Calculations on Hf2AlN MAX phase with DFT (r2SCAN) yield a real part of the dielectric constant at a wavelength of 633 nm of 3.7 and an ε″(633 nm) of 16.

With DFT (r2SCAN), we obtain for B2 Mg1 Ru5 Zr2 (P4/mbm, No. 127) a real part of the dielectric constant at a wavelength of 633 nm of 4.6 and an ε″(633 nm) of 18.

With DFT (r2SCAN), we obtain for Cu1 Pt8 Y3 (R3m, No. 160) a real part of the dielectric constant at a wavelength of 633 nm of 5.2 and an ε″(633 nm) of 24.

With DFT (r2SCAN), we obtain for BaMg9Ga2 (I41/amd) a real part of the dielectric constant at a wavelength of 633 nm of -19 and an ε″(633 nm) of 25.

With DFT (r2SCAN), we obtain for Nb2 Si2 V1 (P4/mbm, No. 127) a real part of the dielectric constant at a wavelength of 633 nm of 0.72 and an ε″(633 nm) of 22.

Calculations on In3 Rh2 Ti1 Zr2 (Amm2, No. 38) with DFT (r2SCAN) yield a real part of the dielectric constant at a wavelength of 633 nm of -2.0 and an ε″(633 nm) of 24.

Calculations on Rh2PdSn4 (R-3m) with DFT (r2SCAN) yield a real part of the dielectric constant at a wavelength of 633 nm of -0.50 and an ε″(633 nm) of 13.

Calculations on Co2 Ir1 (Cmcm, No. 63) with DFT (r2SCAN) yield a real part of the dielectric constant at a wavelength of 633 nm of -6.7 and an ε″(633 nm) of 41.

Calculations on Pd2 Sn1 Y1 (Fm-3m, No. 225) with DFT (r2SCAN) yield a real part of the dielectric constant at a wavelength of 633 nm of -5.5 and an ε″(633 nm) of 13.

Calculations on CrRh4Pt4 (I4/mmm) with DFT (r2SCAN) yield a real part of the dielectric constant at a wavelength of 633 nm of -20 and an ε″(633 nm) of 31.

With DFT (r2SCAN), we obtain for Ag1 Mg2 Y3 (P4/mmm, No. 123) a real part of the dielectric constant at a wavelength of 633 nm of -2.7 and an ε″(633 nm) of 15.

Calculations on Ni6BP2 (P-62m) with DFT (r2SCAN) yield a real part of the dielectric constant at a wavelength of 633 nm of 5.5 and an ε″(633 nm) of 23.

With DFT (r2SCAN), we obtain for Al3 Ni5 (Cmmm, No. 65) a real part of the dielectric constant at a wavelength of 633 nm of -9.4 and an ε″(633 nm) of 19.

Calculations on La3GeC (Pmc21) with DFT (r2SCAN) yield a real part of the dielectric constant at a wavelength of 633 nm of 6.1 and an ε″(633 nm) of 16.

With DFT (r2SCAN), we obtain for Ba2RuNbO6 (Fm-3m) a real part of the dielectric constant at a wavelength of 633 nm of 12 and an ε″(633 nm) of 2.2.

Calculations on Li3 Pt2 Si1 (I41/amd, No. 141) with DFT (r2SCAN) yield a real part of the dielectric constant at a wavelength of 633 nm of -8.9 and an ε″(633 nm) of 16.